DFT results

When SrGeIrO6 [P-31c] is calculated with DFT (r2SCAN), the formation energy is -1.72 eV per atom.

When intermetallic Ba2LaPt4Sn3 [P-4m2] is calculated with DFT (r2SCAN), the formation energy is -0.93 eV per atom.

When PdAgAu [I4mm] is calculated with DFT (r2SCAN), the formation energy is -0.10 eV per atom.

When Ca2Co2Ge2N [C2/m] is calculated with DFT (r2SCAN), the formation energy is -0.58 eV per atom.

We ran DFT (r2SCAN) on intermetallic Sr4MgZn3 [Pmm2] and found that its formation energy is -0.13 eV per atom.

When the cesium sodium gallium hydride CsNaGa2H8 [R-3] is calculated with DFT (r2SCAN), the formation energy is -0.22 eV per atom.

When intermetallic V2WFe [Pmma] is calculated with DFT (r2SCAN), the formation energy is -0.03 eV per atom.

When CuSO4 [C2/c] is calculated with DFT (r2SCAN), the formation energy is -1.21 eV per atom. As measured, CuSO4 (Pnma) has a formation enthalpy of -771.4 kJ/mol, or -1.333 eV/atom (298 K).

We ran r2SCAN+rVV10 on Ba4AgSe3 [Pmmm] and found that its formation energy is -1.76 eV per atom.

When CsPrTiSe4 [P21/m] is calculated with r2SCAN+rVV10, the formation energy is -1.72 eV per atom.

When the thallium uranium telluride Tl5UTe5 [P-1] is calculated with r2SCAN+rVV10, the formation energy is -0.43 eV per atom.

When intermetallic Ca2PdGa [P2_1/m] is calculated with DFT (r2SCAN), the formation energy is -0.62 eV per atom.

We ran DFT (r2SCAN) on CaFe2AsP [I4mm] and found that its formation energy is -0.66 eV per atom.

When the thallium yttrium mercury fluoride TlYHgF6 [P312] is calculated with DFT (r2SCAN), the formation energy is -2.85 eV per atom.

When the rubidium barium rhenium nitride RbBa2ReN4 [P2_1] is calculated with DFT (r2SCAN), the formation energy is -0.88 eV per atom.

When PtCu2Zn [Pmmn] is calculated with DFT (r2SCAN), the formation energy is -0.28 eV per atom.